{"formula": "Ag4SnSiS2Te4", "sg": "Cm", "xc": "MS-B86bl", "formation energy from the elements [eV/atom]": -0.11}
{"formula": "ordered Mg0.25Zn0.75S0.25Te0.75", "sg": "Amm2", "case": "Br substituting for S, 1 of 4 replaced", "xc": "PET-OMAD-S (machine-learned potential)", "energy of substitution [eV]": 0.28}
{"formula": "At2Br", "sg": "C2", "case": "atomically thin sheet, layer count 3", "xc": "r2SCAN+D3(BJ)", "cleavage energy Ecl [J/m^2]": 0.22}
{"formula": "PbHgZn2Te4", "sg": "Pmm2", "case": "neutral vacancy on the Te sublattice (next to 2 Hg and 2 Zn), 32-atom cell, chemical potentials of the pure elements", "xc": "GGA-PBEsol", "energy of formation [eV]": 1.93}
{"formula": "CaGa4O7", "sg": "C2/c", "case": "Ta substituting for Ca, 1 of 4 replaced", "xc": "r²SCAN", "a [Å]": 12.94, "b lattice parameter [Å]": 9.115, "lattice constant c [Å]": 5.605, "mean dopant–neighbour distance over the 5 closest atoms [Å]": 2.149, "relative variation of the volume per atom [%]": -1.068}
{"formula": "CuInSTe", "sg": "Cc", "case": "(010) surface, 8.2 Å film", "xc": "HSE03", "calculated lowest direct bandgap [eV]": 1.620}
{"formula": "V4N5", "sg": "I4/m", "xc": "GGA-PBEsol", "V/N [Å³ per atom]": 8.9}
{"formula": "ordered SnTe1.5S0.5", "sg": "Fmm2", "xc": "r2SCAN+D3(BJ)", "formation energy from the elements [eV/atom]": -0.20}
{"formula": "ordered Sr1.5Ca1.5V2O7", "sg": "Cmmm", "xc": "PET-OMAD-S (machine-learned potential)", "remark": "doubtful: the cell and its end members may not have kept one structure", "enthalpy of mixing ΔH_mix from the I4/mmm end members Sr3V2O7 and Ca3V2O7 [meV per atom]": 8.128}
{"formula": "Pd2AuSe3", "sg": "P-3m1", "case": "Sb substituting for Au, 1 of 6 replaced", "xc": "PET-OMAD-S (machine-learned potential)", "energy of substitution [eV]": -1.04}
{"formula": "LaPdIn2", "sg": "Cmcm", "case": "(0 0 1) facet, thickness t = 11.2 Å", "xc": "HSE", "work function [eV]": 3.81}
{"formula": "AuO", "sg": "I41/a", "case": "F substituting for O, 1 of 16 replaced", "xc": "GGA-PBEsol", "energy of substitution [eV]": -0.11}
{"formula": "Cu2ZnSiS4", "sg": "Pmn21", "case": "W substituting for Si, 1 in 4", "xc": "r2SCAN+D3(BJ)", "remark": "doubtful: it includes the strain energy of another functional's geometry", "energy of substitution [eV]": 2.10}
{"formula": "iron dinitride", "sg": "Pnnm", "case": "(0 1 0) facet, thickness t = 9.1 Å", "xc": "TM", "net spin moment [μ_B/atom]": 0.33}
{"formula": "ordered YHf0.5Zr0.5N2", "sg": "P2/m", "case": "neutral vacancy on the Y sublattice (site 1 of 2), 64-atom cell, chemical potentials of the pure elements", "xc": "HSE", "remark": "doubtful: it includes the strain energy of another functional's geometry", "energy of formation [eV]": 2.79}
{"formula": "MnAl2", "sg": "Fddd", "case": "(010) surface, 9.8 Å film", "xc": "r²SCAN", "calculated E_gap [eV]": 0.00}
{"formula": "MgZrNi2", "sg": "Amm2", "case": "(010) surface, 10.1 Å film", "xc": "r²SCAN", "work function [eV]": 3.77}
{"formula": "La5CuBi3", "sg": "P63/mcm", "case": "Pd substituting for Cu, 1 of 4 replaced", "xc": "SevenNet-l3i5 (machine-learned potential)", "energy of substitution [eV]": -1.34}
{"formula": "Rb2IBrF2", "sg": "Cmcm", "xc": "HSE", "calculated E_gap [eV]": 3.11}
{"formula": "PdSn", "sg": "Pnma", "xc": "MS-PBEl", "remark": "doubtful: it includes the strain energy of another functional's geometry", "formation energy from the elements [eV/atom]": -0.60}
{"formula": "YScSb2", "sg": "P-3m1", "xc": "GGA-PBEsol", "bulk modulus K [GPa]": 68}
{"formula": "RuCuAl3", "sg": "I4mm", "case": "(110) surface, 6.6 Å film", "xc": "r²SCAN", "work function [eV]": 4.60}
{"formula": "sodium molybdate", "sg": "Fddd", "case": "Nb substituting for Mo, 1 of 4 replaced", "xc": "r²SCAN", "a [Å]": 6.409, "b lattice parameter [Å]": 10.39, "lattice constant c [Å]": 12.68, "mean dopant–neighbour distance over the 4 closest atoms [Å]": 1.850, "relative variation of the volume per atom [%]": 1.045}
{"formula": "GaS2", "sg": "P-1", "case": "Cd substituting for Ga, 1 in 12", "xc": "rVV10", "net μ_spin per cell [Bohr magnetons]": 1, "largest on-site spin moment [Bohr magnetons]": 0.190}